{"formula": "InP", "sg": "F-43m", "case": "Ga on P's site at the In core of the 90° Shockley partial, Burgers vector 1/6⟨112⟩, line along ⟨110⟩, glide plane (111), core structure: glide set, with the double-period reconstruction, one defect per 16.7 Å of line", "xc": "HSE06 on r2SCAN geometries", "remark": "not checked against measurements", "most stable charge state at the dislocation core with the Fermi level 64% of the way up the gap [e]": 2, "equilibrium charge state q in the bulk for EF = E_VBM + 64% of Eg [e]": -1, "ε(+1/0) − E_VBM in the bulk [eV]": 0.52, "ε(0/-1) − E_VBM in the bulk [eV]": 0.77, "ε(-1/-2) − E_VBM in the bulk [eV]": 1.09}
{"formula": "SiC", "sg": "F-43m, No. 216", "case": "O_C substitutional defect at a 90° Shockley partial with Si core, Burgers vector 1/6⟨112⟩, line along ⟨110⟩, glide plane (111), core structure: glide set, with the double-period reconstruction, one defect per 12.3 Å of line", "xc": "HSE06 on r2SCAN geometries", "remark": "not checked against measurements", "lowest-formation-energy charge state in the dislocation core, EF at midgap [e]": 2, "lowest-formation-energy charge state in the bulk crystal, EF at midgap [e]": 2, "charge transition level ε(+2/+1) at the dislocation core, relative to the bulk VBM [eV]": 1.58, "charge transition level ε(+1/0) at the dislocation core, relative to the bulk VBM [eV]": 1.59, "ε(+2/+1) − E_VBM in the bulk [eV]": 1.88, "ε(+1/0) − E_VBM in the bulk [eV]": 2.18}
{"formula": "GaAs", "sg": "F-43m", "case": "interstitial Zn at the Ga core of the Lomer edge dislocation, Burgers vector 1/2⟨110⟩, line along ⟨110⟩, glide plane (001), core structure: 5/7 ring, one defect per 16.0 Å of line", "xc": "HSE06 on r2SCAN geometries", "remark": "not checked against measurements; the crystal between the cell's cores is strongly sheared", "most stable charge state at the dislocation core with the Fermi level 47% of the way up the gap [e]": 2, "equilibrium charge state q in the bulk for EF = E_VBM + 47% of Eg [e]": 2, "ε(+2/0) − E_VBM in the bulk [eV]": 0.78}